Calculations on trigonal ordered W0.5Mo0.5TeSe (P3m1) with r2SCAN+rVV10 yield a phonon cutoff frequency of 325 1/cm, a maximum ωLO(Γ) of 325 1/cm, an average phonon frequency ⟨ω⟩ of 173 1/cm, a Debye temperature from the mean phonon frequency of 331 K, a largest gap in the vibrational density of states (VDOS) of 13 1/cm and a zero-point energy of 32.1 meV atom⁻¹.
Calculations on monoclinic ErMoO4Cl (C2/m) (T/K = 300) with r²SCAN yield a cubic anharmonicity of the forces at classical thermal amplitudes as a percentage of the harmonic term of 14, a percentage of the inverse lifetime of heat-carrying phonons due to four-phonon collisions of 20 and a coherences' conductivity κC as a percentage of total lattice thermal conductivity of 20.